{"compound": "Co", "space_group": "P63/mmc", "system": "(4-1-30)-oriented surface, unreconstructed, terrace ending in a close pair of planes, vicinal to (10-10), second lowest-energy edge termination in PBEsol, whose least coordinated atom is Co with 5 neighbours", "method": "LDA on rescaled PBEsol geometries", "remark": "not checked against measurements", "specific surface energy [J/m^2]": 3.41, "experiment": "Co (phase not stated): mean surface energy 2.282 J/m² (high temperature, printed temperature unit doubtful)"}
{"compound": "free-standing HfO2 slab (parent phase: polar orthorhombic Pca21, orientation: (011), cation layers: 8)", "system": "polar axis c, with 4 H2O taken up on each face and 1 × (H⁺ taken off on the positive face and H⁺ added on the negative face) per 37 Å² cell", "method": "one-shot HSE06 on r2SCAN+rVV10 orbitals and geometries", "remark": "not checked against measurements", "specific surface energy (mean of both faces, relative to the crystal and free H2O at 0 K) [J/m^2]": -0.33, "ΔE vs. bulk m-phase (P21/c) and free H2O at 0 K [meV per cation]": -22.2}
{"compound": "free-standing Hf0.5Zr0.5O2 slab (parent phase: polar orthorhombic Pca21, orientation: (011), cation layers: 8)", "system": "polar axis c, Hf and Zr in alternate planes, with 3 H2O taken up on each face and 1 × (H⁺ taken off on the positive face and H⁺ added on the negative face) per 37 Å² cell", "method": "one-shot HSE06 on r2SCAN+rVV10 orbitals and geometries", "remark": "not checked against measurements", "specific surface energy (mean of both faces, relative to the crystal and free H2O at 0 K) [J/m^2]": -0.07, "ΔE vs. bulk m-phase (P21/c) and free H2O at 0 K [meV per cation]": 44.5}
{"compound": "unsupported 6-cation-layer slab model of the rutile (P42/mnm) TiO2 (100) surface", "system": "2×2 cell, with 5 HF taken up on each face per 54 Å² cell", "method": "LDA on r2SCAN+rVV10 geometries", "remark": "not checked against measurements", "specific surface energy (mean of both faces, relative to the crystal and free HF at 0 K) [J/m^2]": -1.21, "ΔE per adsorbed HF with respect to the clean film (negative when adsorption is favored) [eV]": -1.542}
{"compound": "(001) slab in vacuum with 6 cation layers cleaved from bulk θ-Al2O3 (space group C2/m)", "system": "indexed on a 11.8 × 2.9 × 5.6 Å cell, bare", "method": "PBEsol on r2SCAN+rVV10 geometries", "remark": "not checked against measurements", "specific surface energy (mean of both faces) [J/m^2]": 1.92, "energy relative to the bulk α (corundum, R-3c) phase [meV per cation]": 435.6}
{"compound": "free-standing ZrO2 slab (parent phase: antipolar orthorhombic Pbca, orientation: (001), cation layers: 6)", "system": "indexed on a 10.1 × 5.3 × 5.1 Å cell, with 2 HF taken up on each face per 53 Å² cell", "method": "LDA on r2SCAN+rVV10 geometries", "remark": "not checked against measurements", "specific surface energy (mean of both faces, relative to the crystal and free HF at 0 K) [J/m^2]": 0.20, "ΔE vs. bulk m-phase (P21/c) and free HF at 0 K [meV per cation]": 81.4, "energy of the parent bulk crystal relative to the bulk monoclinic (P21/c) phase [meV per cation]": 26.4}
{"compound": "free-standing fluorite-type CeO2 (Fm-3m) nanosheet with (111) faces and 5 cation layers", "system": "at -2% biaxial strain, bare", "method": "one-shot HSE06 on r2SCAN+rVV10 orbitals and geometries", "remark": "not checked against measurements", "specific surface energy (mean of both faces, relative to the equally strained crystal) [J/m^2]": 0.68, "energy relative to the bulk cubic (fluorite, Fm-3m) phase without strain [meV per cation]": 216.1, "energy of the equally strained crystal that it was cut from relative to the bulk cubic (fluorite, Fm-3m) phase without strain [meV per cation]": 7.3}
{"compound": "free-standing α-PbO2-type (Pbcn) GeO2(100) slab with 6 cation layers", "system": "indexed on a 4.3 × 5.3 × 4.8 Å cell, with 1 H2O taken up on each face per 25 Å² cell", "method": "LDA on r2SCAN+rVV10 geometries", "remark": "the same calculation in r2SCAN+rVV10 missed its lab check", "specific surface energy (mean of both faces, relative to the crystal and free H2O at 0 K) [J/m^2]": 0.39, "ΔE per adsorbed H2O with respect to the clean film (negative when adsorption is favored) [eV]": -2.424}